Simulation summary

According to r²SCAN, NaLa2RuO6 (P21/c) has a Curie Weiss temperature of -51 K.